{"formula": "Ca2Ir2Pt", "sg": "Immm", "xc": "r2SCAN", "Ir quadrupolar coupling magnitude [MHz]": 381, "highest nuclear quadrupole resonance frequency of iridium [MHz]": 191, "main component V_zz of the EFG tensor at Pt [×10²¹ V/m²]": -25.7, "Pt quadrupolar asymmetry parameter η_Q": 0.34}
{"formula": "Ca5AgAu2", "sg": "I4/mcm", "xc": "r2SCAN", "main component V_zz of the EFG tensor at Au [×10²¹ V/m²]": -9.63, "Au quadrupolar asymmetry parameter η_Q": 0.25, "Au quadrupolar coupling magnitude [MHz]": 127, "highest nuclear quadrupole resonance frequency of gold [MHz]": 64.3}
{"formula": "Ba2ZnHfS5", "sg": "Cmc21", "xc": "r2SCAN with spin–orbit coupling", "remark": "The undoped crystal's own electrons and holes change the coefficient by 10 μV/K or more up to 10¹⁸ per cm³ at 900 K, and the second set's often at heavier doping and lower temperature too. Those values hang on the gap, and on giving electrons and holes the same relaxation time. r2SCAN usually makes a gap too narrow. HSE06 gives these bands a gap of 1.90 eV", "600 K conductivity-to-relaxation-time ratio (undoped) [×10¹⁸ per Ω m s]": 1.4e-05}
{"formula": "Y3IrIn5", "sg": "P-62m", "case": "193Ir Mössbauer spectrum", "xc": "r2SCAN", "Ir quadrupole splitting [mm/s]": -0.08, "main component V_zz of the EFG tensor at Ir [×10²¹ V/m²]": -0.50, "Ir quadrupolar asymmetry parameter η_Q": 0.00}